First-principles data

a Ge dangling bond (backed by two O and one Ge) near the interface of GeO2 on Ge(001) (model 2), 1.2 Å into the amorphous GeO2 from interface 1; hybrid DFT (HSE06) (remark: one site in one model; a metastable level; this method missed its lab check); vertical CTL (0 → -1) referenced to the Ge VBM 0.86 eV; energy gained by relaxing the defect in charge state -1 from the geometry of charge state 0 0.48 eV; vertical CTL (-1 → 0) referenced to the Ge VBM -0.04 eV; energy gained by relaxing the defect in charge state 0 from the geometry of charge state -1 0.42 eV; mass-weighted atomic displacement on charge capture or emission, ΔQ (0/-1) 4.7 amu^½ Å